We ran PBE0-D3(BJ)//ωB97X-D3(BJ) on the gas-phase dissociative electron attachment e⁻ + SbOCl2 → SbOCl⁻ + Cl (remark: not checked against measurements) and found that its Eth (thermochemical, 0 K) is -0.08 eV.
We ran PBE0-D3(BJ)//ωB97X-D3(BJ) on the gas-phase ion-pair formation e⁻ + SiMe2 → SiMe⁺ + CH3⁻ + e⁻ (remark: not checked against measurements) and found that its Eth (thermochemical, 0 K) is 10.23 eV.
We ran PBE0-D3(BJ)//ωB97X-D3(BJ) on the gas-phase dissociative electron attachment e⁻ + SnF4(AsH3) → SnF3(AsH3)⁻ (as loosely held pieces) + F (remark: not checked against measurements) and found that its Eth (thermochemical, 0 K) is 0.60 eV.
We ran PBE0-D3(BJ)//ωB97X-D3(BJ) on the gas-phase dissociative ionization e⁻ + YCp2 → YCp⁺ + Cp + 2 e⁻ (remark: not checked against measurements) and found that its Eth (thermochemical, 0 K) is 9.59 eV.
When the gas-phase dissociative ionization e⁻ + MeCHO → HCO + CH3⁺ + 2 e⁻ (parent molecule: acetaldehyde) is calculated with CCSD(T)//ωB97X-D3(BJ), the Eth (thermochemical, 0 K) is 13.36 eV.
When the gas-phase dissociative ionization e⁻ + BF3(py) → BF3 + pyridine⁺ + 2 e⁻ (py: pyridine) is calculated with PBE0-D3(BJ)//ωB97X-D3(BJ) (remark: not checked against measurements), the Eth (thermochemical, 0 K) is 9.96 eV.
We ran r2SCAN-D4//ωB97X-D3(BJ) on the reaction SnF4(AsH3)(g) + e⁻ → SnF4⁺(g) + AsH3(g) + 2e⁻ (remark: not checked against measurements) and found that its Eth (thermochemical, 0 K) is 14.11 eV.
We ran CCSD(T)//ωB97X-D3(BJ) on the loss of O⁻ from CrO2I2 on gas-phase electron attachment to leave neutral CrOI2 (remark: not checked against measurements; some of this molecule's thresholds have a large triples correction; spin-contaminated) and found that its Eth (thermochemical, 0 K) is 3.30 eV.
When the gas-phase dissociative electron attachment e⁻ + Ta(NEt)Cl3 → Ta(NEt)Cl2⁻ + Cl is calculated with PBE0-D3(BJ)//ωB97X-D3(BJ) (remark: not checked against measurements), the Eth (thermochemical, 0 K) is 3.58 eV.
When the gas-phase dissociative ionization e⁻ + Sn(allyl)Cl3 → Sn(allyl)Cl2⁺ (rearranged) + Cl + 2 e⁻ is calculated with B2GP-PLYP-D3(BJ)//ωB97X-D3(BJ) (remark: not checked against measurements), the Eth (thermochemical, 0 K) is 10.66 eV.
We ran PBE0-D3(BJ)//ωB97X-D3(BJ) on the gas-phase dissociative electron attachment e⁻ + Mg(NEtMe)(OH) → Mg(OH) + NEtMe⁻ (remark: not checked against measurements) and found that its Eth (thermochemical, 0 K) is 2.22 eV.
We ran B2GP-PLYP-D3(BJ)//ωB97X-D3(BJ) on the SiFCl2 + F⁺ + 2e⁻ channel in the electron ionization of gas-phase SiF2Cl2 (remark: not checked against measurements) and found that its Eth (thermochemical, 0 K) is 24.06 eV.
We ran r2SCAN-D4//ωB97X-D3(BJ) on the gas-phase dissociative ionization e⁻ + HfCl3(NEt2) → HfCl3 + NEt2⁺ (rearranged) + 2 e⁻ (remark: not checked against measurements) and found that its Eth (thermochemical, 0 K) is 9.28 eV.
We ran PBE0-D3(BJ)//ωB97X-D3(BJ) on the BBr2 + Cl⁺ + 2e⁻ channel in the electron ionization of gas-phase BClBr2 (remark: not checked against measurements) and found that its Eth (thermochemical, 0 K) is 17.94 eV.
When the gas-phase dissociative electron attachment e⁻ + ScCl2(SMe) → ScCl(SMe)⁻ + Cl is calculated with B2GP-PLYP-D3(BJ)//ωB97X-D3(BJ) (remark: not checked against measurements; spin-contaminated), the Eth (thermochemical, 0 K) is 4.26 eV.
When the gas-phase dissociative electron attachment e⁻ + As(vinyl)2 → As(vinyl) + C2H3⁻ is calculated with CCSD(T)//ωB97X-D3(BJ) (remark: not checked against measurements), the Eth (thermochemical, 0 K) is 2.36 eV.
We ran r2SCAN-D4//ωB97X-D3(BJ) on the reaction SiCl2Br(g) + e⁻ → SiCl2⁺(g) + Br⁻(g) + e⁻ (remark: not checked against measurements) and found that its Eth (thermochemical, 0 K) is 8.48 eV.
When the loss of I⁻ from RuI2(CO)3 on gas-phase electron attachment to leave neutral RuI(CO)3 is calculated with r2SCAN-D4//ωB97X-D3(BJ) (remark: not checked against measurements), the Eth (thermochemical, 0 K) is -0.95 eV.
We ran B2GP-PLYP-D3(BJ)//ωB97X-D3(BJ) on H atom loss on electron ionization of gaseous C2H3Cl leaving a rearranged CHClCH⁺ cation and 2 free electrons (parent molecule: chloroethylene) (remark: this method's mean absolute error is over its lab check's limit) and found that its Eth (thermochemical, 0 K) is 12.66 eV.
When the gas-phase dissociative ionization e⁻ + Ni(EtCp)H → Ni(EtCp)⁺ + H + 2 e⁻ is calculated with r2SCAN-D4//ωB97X-D3(BJ) (remark: not checked against measurements; a ground state's spin is unsure), the Eth (thermochemical, 0 K) is 9.53 eV.
When the gas-phase dissociative ionization e⁻ + TaCl5(thf) → TaCl4(thf) + Cl⁺ + 2 e⁻ (thf: tetrahydrofuran) is calculated with B2GP-PLYP-D3(BJ)//ωB97X-D3(BJ) (remark: not checked against measurements), the Eth (thermochemical, 0 K) is 16.70 eV.
We ran r2SCAN-D4//ωB97X-D3(BJ) on the gas-phase dissociative ionization e⁻ + BMe2(NEt2) → BMe(NEt2)⁺ + CH3 + 2 e⁻ (remark: not checked against measurements) and found that its Eth (thermochemical, 0 K) is 9.50 eV.
We ran PBE0-D3(BJ)//ωB97X-D3(BJ) on the gas-phase dissociative electron attachment e⁻ + BBr3 → BBr2 + Br⁻ (remark: not checked against measurements) and found that its Eth (thermochemical, 0 K) is 0.93 eV.
When the gas-phase dissociative ionization e⁻ + SiCl(NH2) → Si(NH2) + Cl⁺ + 2 e⁻ is calculated with PBE0-D3(BJ)//ωB97X-D3(BJ) (remark: not checked against measurements), the Eth (thermochemical, 0 K) is 17.43 eV.